Simulation summary

ordered Sr0.5Ca0.5MnO3 in Cmmm, orthorhombic
functional: HSE
largest sphere-integrated Mn moment magnitude: 2.53 Bohr magnetons

SrLa3Mn4O12 in Im-3m
functional: r²SCAN+U
highest O NQR frequency: 1.30 MHz